First-principles data

## Ca$_{2}$O$_{3}$Sr (P-3m1), at 6 GPa
r2SCAN results
static dielectric constant: 13.4

## Be$_{2}$CdS$_{4}$Te$_{2}$Zn$_{3}$ (P1)
PBEsol results
static dielectric constant: 10.1

## Ba$_{3}$In$_{2}$O$_{6}$ (I4/mmm)
r2SCAN results
static dielectric constant: 22.2

## Sr2CaPbTe4 (P2/m), +1% uniaxial strain along [001]
r2SCAN results
static dielectric constant: 17.6